## amorphous oxide with a metal composition of In:Ga:Zn = 5:1:6, In atom (bonded to 6 O at 2.10 to 2.55 Å), melt-quench model no. 3, without defects
LAK on r2SCAN geometries results
remark: such values missed their lab check, which had only other elements; a learned potential made the glass
C_Q(¹¹⁵In): 258 MHz

## gas-phase ion-pair formation e⁻ + GaMeCl2 → GaMeCl⁺ + Cl⁻ + e⁻
ωB97M-V//ωB97X-D3(BJ) results
remark: not checked against measurements
thermodynamic energy threshold E$_{thr}$ at 0 K: 7.75 eV

## SiO$_{2}$/Si(110), Si atom (bonded to 3 Si at 2.29 to 2.33 Å; 0.0 Å from the defect's centre; 0.9 Å into the Si from the interface) at a Si dangling bond (backed by three Si, a centre of the Pb family) (charge 0; spin moment 1 μB; 0.9 Å into the Si from the interface) in a stack
DFT-HSE06 results
remark: one small model of the interface
IAO-derived net atomic charge q(Si) in the ground state: -0.12 e

## the reaction CH3C(CH)OH* → CH3C(C)OH* + H* on Rh(111)
harmonic transition-state theory on rev-vdW-DF2 results
remark: this method missed its lab check on barriers
log10 k$_{fwd}$ (s⁻¹) at 200 °C: 13.0
log10 k$_{fwd}$ (s⁻¹) at 300 °C: 13.1
log10 k$_{fwd}$ (s⁻¹) at 400 °C: 13.1
log10 of the reverse rate coefficient in s⁻¹ per surface site at 300 °C, for unit coverages of the reacting species: 7.0

## hcp Ru (10-12)[1-210] symmetric tilt grain boundary containing Pd, one solute per 0.69 nm² of boundary area
DFT-r2SCAN results
remark: not checked against measurements
solute segregation energy at the as-cleaved fracture surface, no redistribution to more stable sites, relative to a substitutional site in bulk Ru (negative means attraction to the surface): -0.53 eV

## the aqueous cleavage of the Si-O bond of SiF3-OSi(OH)3 (a cluster model of SiO2) by two HF, 3 further explicit waters, etchant at 1 mol/L, its parts already together, associative path
ωB97M-V/SMD//B3LYP-D4 results
remark: this method missed its lab check
reactant-complex free energy at 25 °C, referenced to the free reactants: 20.6 kJ mol⁻¹
Gibbs energy of activation for TS1 measured from the separated reactants (Si-F formation and H transfer, 25 °C): 39.1 kJ mol⁻¹
Gibbs free energy of the first intermediate (adduct) relative to the separated reactants at 25 °C: -0.4 kJ mol⁻¹
relative Gibbs energy of TS2 (Si-F formation and H transfer, 25 °C, separated reactants = 0): 31.4 kJ mol⁻¹
relative Gibbs energy of the adduct INT2 (25 °C, separated reactants as zero): 1.1 kJ mol⁻¹
ΔG‡ for H transfer via TS3 measured from the separated reactants at 25 °C: 6.5 kJ mol⁻¹

## the gas-phase ion-pair formation e⁻ + Mo(CO)2(CNMe) → Mo(CO)2⁺ + CNMe⁻ (as loosely held pieces) + e⁻, CNMe: methyl isocyanide
r2SCAN-D4//ωB97X-D3(BJ) results
remark: not checked against measurements
thermodynamic energy threshold E$_{thr}$ at 0 K: 10.11 eV

## a-InGaZnO$_{4}$, In atom (neighbours O at 2.03, 2.13, 2.17 and 2.21 Å; H at 1.78 Å; nearest metal Zn at 3.01 Å; 1.78 Å from the defect) at an O vacancy holding one H (charge +1; as H on metal; the missing O was bonded to 3 In; nearest metals In at 2.0 Å, In at 2.1 Å, In at 2.3 Å, Zn at 3.1 Å and In at 3.1 Å)
HSE06 on r2SCAN geometries results
remark: such values missed their lab check, which had only other elements; a learned potential made the glass
C_Q(¹¹⁵In): 415 MHz
η$_{Q}$: 0.83

## rupture of the Si–Br bond of the post-halogen-etch silicon model cluster SiH$_{2}$(SiH$_{3}$)–Br by HF(aq), 3 additional explicit water molecules, 1 M etchant, associative mechanism
ωB97M-V/SMD//B3LYP-D4 results
remark: this method missed its lab check; rough, as its top isn't a saddle
in vacuo electronic energy contribution to the free energy of activation at 25 °C: 171.2 kJ mol⁻¹
continuum solvation contribution to ΔG‡ at 25 °C: -134.5 kJ mol⁻¹
ZPE correction to the activation free energy at 25 °C: -4.2 kJ mol⁻¹
thermal enthalpy contribution to ΔG‡ at 25 °C: -0.6 kJ mol⁻¹
entropic contribution (−TΔS‡) to the Gibbs free energy of activation at 25 °C: -1.6 kJ mol⁻¹

## α-cristobalite SiO$_{2}$(101) surface with 4.9 single silanol groups per nm², Al atom (in C4H10AlO4; bonded to O and C, and to 2 O of the surface) of the adsorbed product of the step O-AlMe(OiPr)* + O3 → O-AlMe(OCMe2-OOOH)* (earlier: AlMe2(OiPr) monomer binds at O-H and loses Me as CH4), adsorption density 0.61 nm⁻²
PBEsol ΔSCF on r2SCAN+rVV10 geometries results
remark: its lab check passed, but had no case like this; its calibration, in a metal, may not carry over; the product may have lower forms
Al 2p3/2 XPS binding energy referred to the vacuum level of the surface before adsorption and calibrated to a single measured peak: 79.40 eV

## atomic Cl adsorbed on Si(100)-(2×1), with one OH and one H on each dimer, and every OH on the same side of the row, coverage 0.85 per nm²
r2SCAN+rVV10 results
remark: not checked against measurements; a bond of the surface opens
energy of adsorption, negative when adsorption is favorable: -2.21 eV
adsorption energy referenced to half a gas-phase Cl$_{2}$ molecule: -0.90 eV

## gaseous Bi(OtBu), name: (tert-butoxo)bismuth
binary-encounter-Bethe (BEB) theory on Hartree-Fock orbitals with an ωB97M-V threshold results
remark: not checked against measurements
total cross section for ionization by electron impact at 8 eV: 0.126 Å²
total cross section for ionization by electron impact at 10 eV: 0.807 Å²
total cross section for ionization by electron impact at 12 eV: 1.58 Å²
total cross section for ionization by electron impact at 15 eV: 3.18 Å²
total cross section for ionization by electron impact at 20 eV: 6.76 Å²
total cross section for ionization by electron impact at 30 eV: 11.9 Å²